{"formula": "Ge₅Te₂", "sg": "#115", "xc": "DFT-HSE06", "computed band gap [eV]": 0.00}
{"formula": "WOSCl", "sg": "#5", "case": "gap: HSE06, wavelength: 589, thickness: 500", "xc": "r2SCAN+rVV10", "computed Kane energy of the transition across the least direct gap [eV]": 0.00}